intermetallic YCu4Ga in Cmmm, neutral V_Y defect, 36-atom cell, from the pure elements by DFT (PBEsol) → formation energy 3.7 eV
MnCrAlO4 spinel in Imma, neutral V_Mn defect, 28-atom cell, from the pure elements by r2SCAN+rVV10 → formation energy 5.2 eV
Al7P4As2Sb in R3m, neutral As_Al defect (site 7 of 7), 56-atom cell, from the pure elements by DFT (PBEsol) → formation energy 2.2 eV
Ca2GeS4 in P21, neutral V_Ca defect (site 1 of 2), 28-atom cell, from the pure elements by hybrid DFT (HSE06) → formation energy 5.8 eV
intermetallic Nb2MoGa2 in P4/mbm, neutral O_i defect, 30-atom cell, from the pure elements by DFT (PBEsol) → formation energy -2.5 eV
Zr3Ti4NiSi8 (zirconium titanium nickel silicide) in Pm, neutral Ni_i defect, 32-atom cell, from the pure elements by DFT (PBEsol) → formation energy -0.6 eV
intermetallic BaMgCu in P4/nmm, neutral V_Mg defect, 24-atom cell, from the pure elements by DFT (PBEsol) → formation energy 1.1 eV
intermetallic Nb14VPt in P4/mmm, neutral Vac_Nb defect (site 4 of 5), 32-atom cell, from the pure elements by PET-OMat-S (machine-learned potential) → formation energy 2.9 eV
intermetallic La8PtPd5 in I-4, neutral V_Pd defect (site 1 of 2), 28-atom cell, from the pure elements by optB88-vdW (remark: doubtful: it includes the strain energy of another functional's geometry) → formation energy 2.0 eV
Zr2NiAsP in P63/mmc, neutral P_As defect, 30-atom cell, from the pure elements by MACE-MPA-0 (machine-learned potential) → formation energy -0.6 eV
Ti2Mo2SSe7 in P3m1, neutral V_Ti defect (site 2 of 2), 36-atom cell, from the pure elements by MS-PBEl (remark: doubtful: it includes the strain energy of another functional's geometry) → formation energy 4.5 eV
intermetallic Ag2Al in Cm, neutral V_Al defect (site 1 of 2), 36-atom cell, Al-rich by PET-OMat-S (machine-learned potential) → formation energy 0.8 eV